Calculated properties

1. the reaction CH2NCCH* + O* → CHCNCH* + OH* on Ru(10-11): rev-vdW-DF2 C-H distance in the transition state (breaking bond) 1.40 Å, H-O distance in the transition state (forming bond) 1.29 Å, magnitude of the transition state's imaginary frequency (rigid slab) 1599 cm-1, net Bader charge on the adsorbate in the transition state -1.43 e, zero-point correction to the forward barrier -0.19 eV